Formula & Case & Functional & Remark & Shortest bond from adsorbate O to surface Rh [Å] \\
\hline
O* on Rh(111) with 7.6 pre-adsorbed O* per nm² & supercell area of 1.57 nm² & rev-vdW-DF2 & the search may have missed a lower arrangement of the layer & 1.97 \\